{"compound": "HZO", "space_group": "Pc", "system": "gallium–fluorine defect pair (GaHf–FO), polar orthorhombic phase, Hf and Zr in alternate (001) planes, charge -1, spin 1/2, on the O site with 2 Hf and 1 Zr at a mean 2.11 Å, about C1 symmetry, nucleus: Zr with 7 O at 2.01 to 2.30 Å, 3.45 Å from the atom with the most spin", "method": "r2SCAN on HSE06 geometries", "remark": "this charge is never the stable one; the isotropic part is numerically unsure by about 3 MHz; the isotropic part lacks core polarization; in a test radical the isotropic part was over 25% off the all-electron value", "⁹¹Zr isotropic hyperfine coupling constant [MHz]": -2.38}